When TiPd2 [I4/mmm] is calculated with DFT (r2SCAN), the net magnetization is 0.00 μB per atom.
We ran DFT (r2SCAN) on cubic Mn23C6 [No. 225] (remark: the magnetic order is undecided) and found that its net magnetization is 0.29 μB per atom.